Calculated properties

When monoclinic Al$_5$Fe$_2$Ni$_3$ (#12) is calculated with EAM (force field), the volume is 13 Å³ per atom.